Calculated properties

cubic MnZnFe₄O₈ (No. 216) by optPBE-vdW => electronic DOS in a window of about ±0.4 eV centered on the Fermi energy 0.682 states/eV per atom, degree of spin polarisation around EF -81.30 %, maximum spin magnetic moment on a single atom 3.987 μB
orthorhombic Co₁₃Ni₃ (No. 38), neutral Vac_Co center (site 4 of 7), 32-atom cell by r2SCAN => electronic DOS in a window of about ±0.4 eV centered on the Fermi energy 0.800 states/eV per atom, degree of spin polarisation around EF -67.43 %, net spin magnetization integrated over the cell 49.43 μB, maximum spin magnetic moment on a single atom 1.957 μB
cubic ordered Hf₀.₅Zr₀.₅Ni₂ (No. 216) by PBEsol => electronic DOS in a window of about ±0.4 eV centered on the Fermi energy 0.908 states/eV per atom
C11b Ti₂Pd, Al_Ti center, 1 in 18 by r2SCAN => electronic DOS in a window of about ±0.4 eV centered on the Fermi energy 0.732 states/eV per atom
rhombohedral MoAl₅ (No. 167), Zn_Mo center, 1 in 8 by r²SCAN+SOC => electronic DOS in a window of about ±0.4 eV centered on the Fermi energy 0.302 states/eV per atom
orthorhombic Y₂PtZn₃ (No. 25) by r2SCAN => electronic DOS in a window of about ±0.4 eV centered on the Fermi energy 0.590 states/eV per atom
tetragonal HfNbTi₃C₅ (No. 107), Y_Hf center, 1 in 5 by PBEsol => electronic DOS in a window of about ±0.4 eV centered on the Fermi energy 0.223 states/eV per atom
tetragonal RuNi₆Zn (No. 123), neutral Vac_Ru center, 32-atom cell by MS-B86bl => electronic DOS in a window of about ±0.4 eV centered on the Fermi energy 0.902 states/eV per atom, degree of spin polarisation around EF -17.15 %, net spin magnetization integrated over the cell 16.33 μB, maximum spin magnetic moment on a single atom 1.338 μB
tetragonal TiCoCu (No. 129), Pt_Cu center, 1 in 8 by r2SCAN => electronic DOS in a window of about ±0.4 eV centered on the Fermi energy 0.491 states/eV per atom, degree of spin polarisation around EF -19.44 %, net spin magnetization integrated over the cell 7.233 μB, maximum spin magnetic moment on a single atom 1.578 μB
tetragonal BaPdAgSb₂ (No. 129) by HSE06 => electronic DOS in a window of about ±0.4 eV centered on the Fermi energy 0.327 states/eV per atom
monoclinic WMo₈Pt₃ (No. 10), neutral Vac_Pt center (next to 12 Mo), 24-atom cell by r²SCAN+SOC => electronic DOS in a window of about ±0.4 eV centered on the Fermi energy 0.866 states/eV per atom
monoclinic NbVSb₄ (No. 8), W_Nb center, 1 in 6 by TM => electronic DOS in a window of about ±0.4 eV centered on the Fermi energy 0.391 states/eV per atom
tetragonal NiAlS₂ (No. 122), Pt_Ni center, 25% Pt by r²SCAN+SOC (remark: doubtful: the cells may differ in a second way, such as a distortion that only some of them made, so their differences needn't come from the stated change) => electronic DOS in a window of about ±0.4 eV centered on the Fermi energy 0.252 states/eV per atom, maximum spin magnetic moment on a single atom 1.033 μB
Y4SiSeS2 (P2/m), N substituting for S (site 1 of 2), 12.5% N by MVS => electronic DOS in a window of about ±0.4 eV centered on the Fermi energy 0.285 states/eV per atom
trigonal CoCuAl (No. 156), neutral Vac_Co center, 27-atom cell by PBEsol => electronic DOS in a window of about ±0.4 eV centered on the Fermi energy 0.760 states/eV per atom, degree of spin polarisation around EF -30.65 %, net spin magnetization integrated over the cell 7.346 μB, maximum spin magnetic moment on a single atom 0.977 μB
hexagonal Hf₅GaSb₃ (No. 193) by r2SCAN => electronic DOS in a window of about ±0.4 eV centered on the Fermi energy 0.376 states/eV per atom